First-principles data

With r2SCAN+rVV10, we obtain for a near-interface V_Mo in a-SiO2/1L MoS2 (z = 3.1 Å into the ML MoS2 from interface 1, site with 6 S nearest neighbours) (remark: one site in one model; shallow levels aren't counted; includes a wider rearrangement of the stack; the carrier is trapped on other atoms nearby; a broken-symmetry spin state) a stable charge with the Fermi level at the VBM of monolayer MoS2 of 0.00 e and a stable charge with the Fermi level at the CBM of monolayer MoS2 of -2 e.